Simulation summary

Q: What does DFT-PBEsol give for a (11-20) slab of Al2B2P3Sb in R3m (9.1 Å thick layer)?
A: The computed band gap is 0.3 eV.

Task: estimate the DFT (r2SCAN) result for a (100) slab of Ca3Mg2In3 in Immm (11.7 Å thick layer).
Answer: computed band gap 0.0 eV